Calculated properties

Sr2Cu2ZnO2S2 in I4/mmm / PBEsol / formation enthalpy: -1.52 eV/atom
CaV2O5 in Pmmn, Sc substituting for V, 1 in 8 / BEEF-vdW (remark: doubtful: it includes the strain energy of another functional's geometry) / ΔE_sub: -2.14 eV